Calculated properties

NbRu3 (#194); PET-OMAD-S (machine-learned potential); shear modulus (Hill average) 75.81 GPa; Young's modulus (Hill average) 207.8 GPa; elastic constant C11 354.8 GPa; elastic constant C12 262.9 GPa; elastic constant C13 178.8 GPa; elastic constant C33 454.8 GPa
Cs2Na2ZrSe4 (#21); DFT (r2SCAN); energy of formation -1.49 eV/atom
t-Se, +3% shear strain between [11-20] and [0001]; mBJ; mean electron mass 0.43 m_e
Hf5TaVC3 (#156), at 4.5 GPa; DFT (PBEsol); net moment 0.09 μB/atom
Rh4NiCu (#156), -0.8% uniaxial strain along [0001]; DFT (PBEsol); density of states within about 0.2 eV of the Fermi level 1.500 states/eV per atom; spin polarisation near the Fermi level -6.33 %; largest spin moment on one atom 0.719 μB; energy relative to the unstrained cell 0.803 meV/atom; uniaxial stress, positive in tension -2.459 GPa
stannite Cu2HgSnSe4 (#121), -1.2% biaxial strain in the (001) plane; DFT (PBEsol); energy relative to the unstrained cell 1.398 meV/atom; mean in-plane stress, positive in tension -0.726 GPa
Ni2Cu (P-3m1), +0.75% biaxial strain in the (0001) plane; DFT (PBEsol); net moment 0.29 μB/atom
CsKMoBr6 (#216), on the lattice of CsKUBr6; PBEsol+SOC; density of states within about 0.2 eV of the Fermi level 0.678 states/eV per atom; largest spin moment on one atom 1.638 μB; largest orbital moment on one atom, in size 0.177 μB
Tl2PbBr4 (#12); PBE0; calculated smallest direct gap 3.567 eV
TlNbF8 (#38); DFT (r2SCAN); volume 13.5 Å³/atom
In4NP2As (Pmm2); PET-MAD-S 1.6 (machine-learned potential); bulk modulus 73 GPa
CsKPdSi2 (#187); DFT (PBEsol); mean electron mass 0.34 m_e